Simulation summary

crystal & symmetry & case & functional & remark & result \\
\hline
Cs3Al2Sb3 & P21/m & interstitial Al & r2SCAN+rVV10 with HSE06 band edges & - & (2+/+) thermodynamic transition level above the valence band edge 0.19 eV; (2+/+) thermodynamic transition level below the conduction band edge 1.07 eV; (+/0) thermodynamic transition level above the valence band edge 0.91 eV; (+/0) thermodynamic transition level below the conduction band edge 0.34 eV \\
monoclinic TaON (tantalum oxynitride) & C2/m, #12 & $\mathrm{O_{N}}$ center, site 4i at 0.05 0 0.86 & r2SCAN with HSE06 band edges & further charges may be stable & (+/0) thermodynamic transition level above the valence band edge 3.36 eV; (+/0) thermodynamic transition level below the conduction band edge 0.01 eV \\